When a Hf atom (bonded to 6 O at 1.98 to 2.20 Å; 3.7 Å from the defect's centre; 3.5 Å into the amorphous HfO2 from the interface) at interstitial H (charge +1; 4.0 Å into the amorphous HfO2 from the interface) in a stack of a-HfO₂-coated a-SiO₂ is calculated with HSE06 ΔSCF (remark: atoms' shifts narrowly missed their lab check; one small model of the interface; includes a wider rearrangement of the stack; the frozen core made Hf's shifts 21% too large in test molecules), the defect-induced shift in the Hf 4f binding energy of the same atom is 0.15 eV. When a Hf atom (bonded to 6 O at 2.01 to 2.16 Å; 4.0 Å from the defect's centre; 4.3 Å into the amorphous HfO2 from the interface) at interstitial O (charge -2; 5.8 Å into the amorphous HfO2 from the interface) in a stack of a-HfO₂-coated a-InGaZnO₄ is calculated with HSE06 ΔSCF (remark: atoms' shifts narrowly missed their lab check; one small model of the interface; includes a wider rearrangement of the stack; atoms move off their sites; the frozen core made Hf's shifts 21% too large in test molecules), the defect-induced shift in the Hf 4f binding energy of the same atom is -0.67 eV. We ran LAK ΔSCF on r²SCAN geometries on a Hf atom (bonded to 7 O at 2.02 to 2.32 Å; bonded to the added O; 3.0 Å into the monoclinic HfO2(001) from the electrode's outer plane) at interstitial O (1.9 Å into the monoclinic HfO2(001) from the electrode's outer plane) in a stack of Ti₃AlC(001)/m-HfO₂(001)/Ti₃AlC(001) stack (remark: atoms' shifts narrowly missed their lab check; one small model of the interface; the stack's own moments are left out; without the defect, a final state screened by an electron from the metal, up to 1 eV under the poorly screened one; a final state screened by an electron from the metal, up to 1 eV under the poorly screened one; the frozen core made Hf's shifts 21% too large in test molecules) and found that its defect-induced shift in the Hf 4f binding energy of the same atom is 0.18 eV. When a Hf atom (bonded to 5 O at 1.95 to 2.24 Å and 1 F at 2.18 Å; bonded to the added F; 2.3 Å into the amorphous HfO2 from the interface) at an O vacancy with added F (charge +1; 1.0 Å into the amorphous HfO2 from the interface) in a stack of amorphous HfO2 on monolayer MoS2 is calculated with HSE06 ΔSCF on HSE06+D3(BJ) geometries (remark: atoms' shifts narrowly missed their lab check; one small model of the interface; the frozen core made Hf's shifts 21% too large in test molecules), the defect-induced shift in the Hf 4f binding energy of the same atom is 0.74 eV. We ran LAK ΔSCF on r²SCAN geometries on a Hf atom (bonded to 7 O at 2.08 to 2.22 Å; 1.9 Å from the defect's centre; 5.1 Å into the monoclinic HfO2(010) from the electrode's outer plane) at an O vacancy (4.1 Å into the monoclinic HfO2(010) from the electrode's outer plane) in a stack of monoclinic HfO2(010) between Pt(111) electrodes (remark: atoms' shifts narrowly missed their lab check; one small model of the interface; atoms move off their sites; the defect has rebonded away from its first site; the shift's zero is unsure by a few tenths of an eV; the frozen core made Hf's shifts 21% too large in test molecules) and found that its binding-energy shift of the Hf 4f photoelectron line from its mean position in defect-free m-HfO₂(010) at 3–5.5 Å from the metal is 0.36 eV. When a Hf atom (bonded to 7 O at 2.02 to 2.50 Å and 1 Cl at 2.52 Å; bonded to the added Cl; 0.7 Å into the orthorhombic Hf0.5Zr0.5O2 from the interface) at an O vacancy with added Cl (charge +1; 0.6 Å into the orthorhombic Hf0.5Zr0.5O2 from the interface) in a stack of orthorhombic Hf0.5Zr0.5O2(100) on amorphous SiO2 is calculated with r²SCAN ΔSCF on HSE06 geometries (remark: atoms' shifts narrowly missed their lab check; one small model of the interface; the alloy is an ordered stand-in; the frozen core made Hf's shifts 21% too large in test molecules), the Hf 4f CLS referenced to the mean line inside the orthorhombic Hf₀.₅Zr₀.₅O₂ without the defect is 0.86 eV. When a Hf dopant on a La site complexed with a Zr dopant on a La site in hexagonal lanthanum sesquioxide (P-3m1, no. 164) (charge 0, on the O site with 4 La at 2.37 to 2.45 Å, atom: Hf with 6 O at 2.08 to 2.17 Å, part of the defect) is calculated with r²SCAN ΔSCF (remark: such values missed their lab check, which had only other elements; the frozen core may make Hf's shifts 10 to 20% too large), the Hf 4f XPS chemical shift vs. Hf on the La site (q = +1) is -0.46 eV, the Hf 4f BE shift due to initial-state effects, relative to the Hf-on-La defect at q = +1 is -0.20 eV and the final-state relaxation contribution to the Hf 4f BE shift (reference: Hf on the La sublattice at charge +1) is -0.26 eV. We ran LAK ΔSCF on r²SCAN geometries on a Hf atom (bonded to 5 O at 2.05 to 2.42 Å and 1 Ti at 3.03 Å; 3.8 Å from the defect's centre; 2.7 Å into the orthorhombic Hf0.5Zr0.5O2 from the electrode's outer plane that the polarization points away from) at F on O's site (1.4 Å outside the electrode's outer plane that the polarization points away from) in a stack of TiN(111)/o-Hf₀.₅Zr₀.₅O₂/TiN(111) capacitor (remark: atoms' shifts narrowly missed their lab check; one small model of the interface; atoms move off their sites; the stack's own moments are left out; without the defect, a final state screened by an electron from the metal, up to 1 eV under the poorly screened one; a final state screened by an electron from the metal, up to 1 eV under the poorly screened one; the frozen core made Hf's shifts 21% too large in test molecules) and found that its defect-induced shift in the Hf 4f binding energy of the same atom is -0.26 eV. When a Hf atom (bonded to 5 O at 2.01 to 2.17 Å and 1 Hf at 3.46 Å; 2.0 Å from the defect's centre; 6.7 Å into the amorphous HfO2 from the interface) at an O vacancy (charge 0; 6.6 Å into the amorphous HfO2 from the interface) in a stack of HfO2 on Si(001) is calculated with HSE06 ΔSCF (remark: atoms' shifts narrowly missed their lab check; one small model of the interface; the frozen core made Hf's shifts 21% too large in test molecules), the hafnium 4f binding energy minus its average over the interior of the amorphous HfO₂ lacking the defect is -0.48 eV. We ran PBEsol ΔSCF on r²SCAN geometries on a Hf atom (bonded to 6 O at 2.03 to 2.17 Å; 2.0 Å from the defect's centre; 2.8 Å into the monoclinic HfO2(010) from the electrode's outer plane) at an O vacancy (1.8 Å into the monoclinic HfO2(010) from the electrode's outer plane) in a stack of monoclinic HfO2(010) between W(110) electrodes with 5.6 more O per nm² (remark: atoms' shifts narrowly missed their lab check; one small model of the interface; without the defect, a final state screened by an electron from the metal, up to 1 eV under the poorly screened one; a final state screened by an electron from the metal, up to 1 eV under the poorly screened one; the frozen core made Hf's shifts 21% too large in test molecules) and found that its defect-induced shift in the Hf 4f binding energy of the same atom is -0.70 eV, its Hf 4f binding-energy shift excluding final-state screening, vs. the same atom with no defect is -0.33 eV and its core-hole screening contribution to the Hf 4f shift with respect to the same atom in the absence of the defect is -0.37 eV. When a Hf atom (bonded to 6 O at 1.96 to 2.23 Å; 4.9 Å from the defect's centre; 2.9 Å into the amorphous HfO2 from the interface) at interstitial H (charge +1; 1.7 Å into the amorphous HfO2 from the interface) in a stack of amorphous HfO₂ film on a monolayer of WSe₂ is calculated with HSE06 ΔSCF on HSE06+D3(BJ) geometries (remark: atoms' shifts narrowly missed their lab check; one small model of the interface; includes a wider rearrangement of the stack; the frozen core made Hf's shifts 21% too large in test molecules), the defect-induced shift in the Hf 4f binding energy of the same atom is 0.10 eV. We ran PBEsol ΔSCF on HSE06 geometries on a Hf atom (bonded to 6 O at 1.95 to 2.48 Å; 0.8 Å into the amorphous SiO2 from the SiO2/HfO2 interface nearest the channel's lower face) in a stack of HfO₂/SiO₂/Si₀.₅Ge₀.₅(001) (channel strained to Si) (remark: atoms' shifts narrowly missed their lab check; one small model of the interface; the alloy is an ordered stand-in; a final state kept from drawing electrons into an empty level; the frozen core made Hf's shifts 21% too large in test molecules; includes this model's interface dipole) and found that its Hf 4f chemical shift from the average binding energy in the bulk-like region of the amorphous HfO₂ is 0.45 eV, its ΔE_B(Hf 4f, initial state) relative to the amorphous HfO₂ interior mean is 0.23 eV and its final-state part of the Hf 4f CLS (vs. a-HfO₂ interior mean) is 0.22 eV.